DFT results

Calculations on TiGe3O8 (No. 71) with SevenNet-l3i5 (machine-learned potential) yield a heat of formation of -1.94 eV per atom.
Calculations on CdHgSbCl (No. 156) (at 0.5 GPa) with PBE+D4 yield an average volume per atom of 33.5 Å³ per atom.
With MEAM (force field), we obtain for Ti (Im-3m) (remark: doubtful: the cell is unstable against strain in DFT) a bulk modulus B of 114 GPa. In experiments on it, the bulk modulus is 89.6 GPa (β, adiabatic, just above the transformation temperature to the β-phase).
Calculations on CsRbPdBr5Cl (No. 44) with rSCAN (remark: doubtful) yield a m_e* of 0.59 m_0.
Calculations on LiTiRh2 (No. 225) with PBE (remark: doubtful: it includes the strain energy of another functional's geometry) yield a heat of formation of -0.64 eV per atom.
Calculations on Ca3SiSe (No. 156) with MACE-MPA-0 (machine-learned potential) yield a heat of formation of -0.84 eV per atom.
With PET-MAD-S 1.6+D3(BJ) (machine-learned potential), we obtain for Ca2SnO4 (No. 55) (-1.5% uniaxial strain along [001], other dimensions held) (remark: without LO-TO splitting) a highest phonon wavenumber at q = 0 (without LO–TO splitting) of 619 1/cm.
With MACE-MPA-0 (machine-learned potential), we obtain for Rb2Ca2AsSb (No. 99) a bulk modulus B of 22 GPa.